DFT results

1. InCu<sub>8</sub>Y<sub>3</sub> [R3m, No. 160]: r2SCAN meta-GGA bandwidth of hyperbolic dispersion 0.00 eV, interband ε<sub>2</sub> averaged over 800–2500 nm 48